DFT results

hydrogen interstitial (H_i) in a-In-Ga-Zn-O with In:Ga:Zn = 1:4:1, number of atoms: 174, sample index: 6, Fermi level: CBM, reference: ½H2 / HISS (remark: a learned potential made the glass; the activation energy is too high, to judge by measurements) / formation plus migration energy for long-range diffusion, from the lowest-energy site, charge state +1 1.07 eV
H_i in a-InGaSnZnO (In:Ga:Sn:Zn = 2:1:1:2), number of atoms: 145, sample index: 1, Fermi level: CBM, reference: ½H2 / HISS (remark: a learned potential made the glass; the activation energy is too high, to judge by measurements on In-Ga-Zn oxides) / formation plus migration energy for long-range diffusion, from the lowest-energy site, charge state +1 0.78 eV